Within r2SCAN meta-GGA, Na2(BH4)Br (space group R3m, No. 160) is found to have a V/N of 13.3 Å³ per atom.
CaAg2Te2 (space group P-3m1, No. 164) was studied in r²SCAN+rVV10, where its V/N equals 27.0 Å³ per atom.